First-principles data

[r2SCAN] Cu2CdGeTe3Se (Cm), (001) surface: surface formation energy = 0.31 J m⁻²
[r2SCAN] orthorhombic Ti3SiN (#63): mean atomic volume = 13.0 Å^3/atom
[r2SCAN] monoclinic GdNi2B2 (#15), transition: Curie: magnetic disordering energy = 5 meV per spin, fraction of the local moment magnitude retained in the spin-disordered state = 100 %, pressure change ΔP induced by magnetic disorder = 0.0 GPa
[HSE06] rhombohedral strontium orthoborate (Sr3(BO3)2) (#167): computed smallest direct gap = 6.31 eV
[AFQMC on the volume (with the RPA's size correction)] tetragonal LiAlGeS4 (#82): AFQMC bulk modulus = 34.2 GPa, AFQMC equilibrium volume = 20.87 Å^3/atom, ΔV/V (AFQMC − DFT) = -2.8 %
[AFQMC on the volume (with the RPA's size correction)] stannite-type Cu2ZnSiTe4: AFQMC bulk modulus = 57.7 GPa, AFQMC equilibrium volume = 26.44 Å^3/atom, ΔV/V (AFQMC − DFT) = -0.5 %
[r2SCAN] Mn2FeTaO6 (R3), (10-17) surface (remark: perhaps lowered by a distortion): surface formation energy = 1.04 J m⁻²
[PBEsol+DMFT at 600 K with a fixed double counting] orthorhombic PrCo2In (#51) (remark: 4f levels left out): percentage of magnetic-ion-derived states at the poorer edge of the DMFT gap Eg, reported as 0 if Eg is zero or set by a wide band = 0.00 %
[r2SCAN] orthorhombic Ag3PSe4 (#31): K0 = 42 GPa
[r2SCAN] tetragonal Y2Ru (#140): magnetic moment per atom = 0.00 Bohr magnetons per atom
[HSE06] Mg2ZnAs2 (P3m1): computed smallest direct gap = 1.46 eV
[r2SCAN] orthorhombic ZrVMo (#74): E_form = -0.10 eV/atom
[r2SCAN] RuTaO4 (I41md): computed energy band gap = 0.00 eV
[r2SCAN+U] monoclinic ZnCrF5 (#15): magnetic moment per atom = 0.00 Bohr magnetons per atom
[r2SCAN+rVV10] tetragonal MnAl2Te4 (#121): K0 = 35 GPa
[r2SCAN+U] magnetoplumbite-type strontium ferrite: E_form = -1.80 eV/atom
[an optimally tuned hybrid (PBE-based)] monoclinic potassium dititanate (K2Ti2O5) (#12): computed band gap indirectness (E_dir − Eg) from the optimally tuned hybrid = 0.02 eV, tuned short-range Fock exchange fraction α = 24.8 %, spread Ω of the Wannier function used in the optimal tuning = 1.12 Å²
[r2SCAN] trigonal GdAuTe2 (#156): K0 = 56 GPa
[r2SCANh] trigonal Mg2ZnO3 (#164): E_form = -2.52 eV/atom
[derived from AFQMC on cohesion (with the RPA's size correction)] thortveitite-type indium disilicate: correlation contribution to E_coh = 1.92 eV/atom
[vdW-DF-cx] trigonal NdOsI (#164): mean atomic volume = 30.2 Å^3/atom
[r2SCAN] rhombohedral Al2PN (#166): E_form = -0.80 eV/atom
[r2SCAN] Mn24Fe5 (Fmm2) (remark: the magnetic order is undecided): maximum local moment m_max = 3.49 μB, spontaneous magnetization = 0.00 T, Fermi-level spin polarization magnitude = 0.00 %
[HSE06] hexagonal La3CuSiS7 (#173): magnetic moment per atom = 0.00 Bohr magnetons per atom
[r2SCAN] monoclinic LiYO2 (P21/c), (011) surface: surface formation energy = 0.93 J m⁻²
[r2SCAN] rhombohedral Ba3Ni7C2 (#166): K0 = 86 GPa
[r2SCAN] K4ZnP2 (R-3m), (10-11) surface: surface formation energy = 0.23 J m⁻²
[HSE06] triclinic Y4NiMn3O12 (#2): computed energy band gap = 1.44 eV
[r2SCAN+rVV10] NaRhO2 (P63/mmc): theoretical density = 6.10 g/cm³, E_compound − E_competing phases = 23 meV/atom, cohesive energy (E_coh) = 4.53 eV/atom
[r2SCAN+U] hexagonal Cs3Fe2F9 (#194): K0 = 25 GPa
[r2SCAN+rVV10] hexagonal CaAuSb (#194): wavenumber of the lowest optical phonon at the Γ point = -44 cm⁻¹, maximum phonon frequency ω_max at the Gamma point (no NAC) = 214 cm⁻¹
[HSE06] orthorhombic LiPtH3 (#63): computed energy band gap = 0.00 eV